First-principles data

Calculations on an O atom (bonded to 1 Ga and 2 Zn; to 1 In, 1 Ga and 2 Zn without the defect; 2.60 Å from the defect) at an O vacancy holding one H (charge +1; as H on metal; the missing O was bonded to 1 In, 1 Ga and 2 Zn; nearest metals Ga at 1.9 Å, Zn at 2.4 Å, Zn at 2.5 Å, In at 2.8 Å and Ga at 3.3 Å) in non-crystalline InGaZnO4 formed by cooling at 270 kelvin per picosecond with HSE06 on r2SCAN geometries (remark: such values missed their lab check; a learned potential made the glass) yield an electric quadrupole coupling constant C_Q of the O-17 nucleus of 2.75 MHz.